Compound; Space group; System; Method; Remark; Result
Sc₂Ir₆B; Fm-3m, No. 225; -; PET-OMAD-S (machine-learned potential); -; K0 250 GPa
MgY₂Ag; P4/mmm, No. 123; (110) slab, film thickness 5.2 Å; HISS; -; work function Φ 3.53 eV
Nb₂Co₂GaSb; I-42d, No. 122; (110) slab, film thickness 6.1 Å; DFT-PBEsol; -; specific surface energy 2.37 J m⁻²
La₂ScGe₂; P4/mbm, No. 127; -; BEEF-vdW; doubtful: it includes the strain energy of another functional's geometry; enthalpy of formation -0.77 eV atom⁻¹
Mn₂Cl₂BrI; Cm, No. 8; neutral Mn self-interstitial, 24-atom supercell; SOGGA; doubtful: the moment doesn't fit the electron count, so bands are partly filled on this k-mesh; "net μ_spin per cell 4.19 Bohr magnetons; highest spin moment of any atom 4.313 Bohr magnetons"
Cu₂HgSiS₄; Pmn2₁, No. 31; substitutional vanadium impurity at the Cu site, site fraction 1/8; DFT-r2SCAN; -; "lattice parameter a 7.667 Å; unit-cell edge length b 6.401 Å; unit cell dimension c 6.340 Å; average bond length at the dopant site (4 nearest neighbors) 2.444 Å; per-atom volume change ΔV/V0 1.088 %"
AlSCl; P2₁/m, No. 11; neutral Al vacancy, 48-atom supercell; HSE06+D3; -; "theoretical E_LUMO − E_HOMO 2.111 eV; net μ_spin per cell 1 Bohr magnetons; highest spin moment of any atom 0.333 Bohr magnetons"
ScZrCu4Ga2; P-6m2; neutral Sc-on-Ga antisite, 32-atom cell, from the pure elements; DFT-HSE06; doubtful: it includes the strain energy of another functional's geometry; energy of formation 1.54 eV
YRhGa; Pnma, No. 62; neutral Rh vacancy, 24-atom supercell; DFT-r2SCAN; -; density of electronic states g(E) within roughly 0.4 eV on either side of the Fermi level 0.544 states/eV per atom
MgCu₃Zn₂; P6₃/mmc, No. 194; (10-10) slab, film thickness 7.2 Å; r²SCAN+D4; -; specific surface energy 1.73 J m⁻²
mullite-type Bi₂Fe₄O₉; -; substitutional Cl impurity at the O site (site 1 of 4), site fraction 1/18; DFT (LDA); "not the ground state; doubtful: the moment doesn't fit the electron count, so bands are partly filled on this k-mesh"; theoretical E_LUMO − E_HOMO 0.000 eV
Mg2BiPO6; Cmcm; S substituting for O (4-fold site), 1 in 24; rev-vdW-DF2; -; "theoretical maximum gap around the Fermi energy 2.914 eV; theoretical E_LUMO − E_HOMO 2.914 eV"
Ba₃SSe₂; P-3m1, No. 164; substitutional N impurity at the S site, site fraction 1/4; DFT-PBEsol; -; ΔE_sub 4.93 eV
MoZnInF₆; P312, No. 149; neutral In self-interstitial, 27-atom supercell; DFT (LDA); doubtful: the moment doesn't fit the electron count, so bands are partly filled on this k-mesh; "net μ_spin per cell 8.242 Bohr magnetons; highest spin moment of any atom 2.333 Bohr magnetons"
Li₃SbNi₂O₆; C2/m, No. 12; -; DFT-PBEsol; -; enthalpy of formation -1.50 eV atom⁻¹
Cu2HgSiS2Se2; C2; V substituting for Si, 1 in 4; mTASK; -; "net μ_spin per cell 1 Bohr magnetons; highest spin moment of any atom 1.897 Bohr magnetons"
HgAlGaTe₂Se₂; P1, No. 1; -; DFT-r2SCAN; -; mean bond length at the Al site for 4-fold coordination 2.520 Å
Pd₂Cu₇; P-31m, No. 162; (11-20) slab, film thickness 9.0 Å; HISS; doubtful: it includes the strain energy of another functional's geometry; specific surface energy 1.45 J m⁻²
Zr₅MnSb₃; P6₃/mcm, No. 193; substitutional Nb impurity at the Zr site (8-fold site), site fraction 1/20; PBEsol+DMFT; -; "max. long-lived d moment (PM state) 3.095 Bohr magnetons; maximum short-time (τ = 0) d-shell moment 3.366 Bohr magnetons"
MgZn6Te7; R3m; neutral Zn vacancy (site 5 of 6), 42-atom cell, from the pure elements; PET-MAD-S 1.6+D3(BJ) (machine-learned potential); -; energy of formation 2.53 eV
In₇GaP₄As₄; Pmm2, No. 25; neutral P antisite on the As site (next to 4 In), 32-atom supercell; DFT-PBEsol; -; theoretical E_LUMO − E_HOMO 0.155 eV
Mn₅Te₆; R-3, No. 148; -; DFT-r2SCAN; doubtful: it relaxed to a cell whose proportions differ from the given one's by over 8%; "density of electronic states g(E) within roughly 0.4 eV on either side of the Fermi level 0.389 states/eV per atom; DOS spin polarization near EF 91.56 %; Hill-averaged shear modulus GH 16.74 GPa; Young's modulus E in the Hill approximation 45.18 GPa; elastic stiffness constant C11 76.97 GPa; elastic stiffness constant C12 37.45 GPa"
HfZrN₂; Pmmn, No. 59; neutral N vacancy, 32-atom host supercell, chemical potentials taken from the elemental phases; PET-OMat-S (machine-learned potential); -; energy of formation 3.42 eV
Zr₂Ti₃Ni₂; C2/m, No. 12; -; DFT-PBEsol; -; θD from the mean sound velocity 310.4 K